Computed values

We ran r2SCAN on AgTaO3 (silver tantalum oxide) (Cmcm, no. 63) and found that its r2SCAN starting-point direct band gap is 2.64 eV.